Simulation summary

SiClF3 adsorbed on the silicon-terminated (021) face of the C49 polymorph of TiSi2 (a axis shortest, b axis longest) | rev-vdW-DF2 (remark: this method missed its lab check) | surface binding energy of the adsorbate, Eb (negative if bound): -0.24 eV | formation energy w.r.t. HF(g) + SiH4(g) + HCl(g) + H2(g): -4.88 eV
PCl3 adsorbed on Si(100)-(2×1), with one H on each dimer atom, coverage 0.85 per nm², intact | HSE06-D3//r2SCAN+rVV10 (remark: not checked against measurements; at best metastable, as a reacted form is lower in r2SCAN+rVV10) | adsorption energy, negative when adsorption is favourable: -0.47 eV
Si(nPr)Cl3 adsorbed on amorphous Si2N2O with 1.7 NH2, 3.4 OH and 3.4 NH per nm², coverage 0.85 per nm², intact | HSE06-D3//r2SCAN+rVV10 (remark: not checked against measurements; one small patch, and a learned potential made the glass; the surface is metastable, as it has a lower form) | adsorption energy, negative when adsorption is favourable: -0.75 eV
Zr(OMe)4 adsorbed on hydroxylated α-Al2O3(0001), with 15.3 bridging OH per nm², coverage 0.73 per nm², intact | ωB97M-V//r2SCAN+rVV10 (remark: not checked against measurements; counts from the monomer, though the vapour can be largely dimers) | adsorption energy, negative when adsorption is favourable: -1.86 eV